{"formula": "InGaZnO4 (amorphous, low density, 5.53 g/cm³)", "case": "O atom (bonded to 1 In, 1 Ga and 1 Zn; 2.78 Å from the defect) at interstitial H (charge -1; as H on metal; nearest metals Zn at 1.6 Å, Zn at 1.7 Å, Zn at 2.5 Å, Zn at 2.9 Å and Zn at 3.1 Å)", "xc": "r2SCAN", "remark": "not checked against measurements; a learned potential made the glass; usually not the lowest form at this charge; includes a lasting rearrangement of the glass; without the cell's charged background, about 0.2 eV higher per unit of positive charge; with the core hole its sign may differ", "O 1s binding energy shift without final-state effects, relative to the O average in the defect-free film [eV]": -0.66, "initial-state O 1s core-level binding energy shift relative to the same atom in the defect-free structure [eV]": -0.17}